| formula | symmetry | case | theory | result |
|---|---|---|---|---|
| TiGaSi | Cmcm | at 12 GPa | DFT-PBEsol | density of states within about 0.2 eV of the Fermi level 0.464 states/eV per atom |
| gold | - | - | DFT-HSE06 | density of states within about 0.2 eV of the Fermi level 0.231 states/eV per atom; mean Fermi velocity 16.60 10⁵ m/s |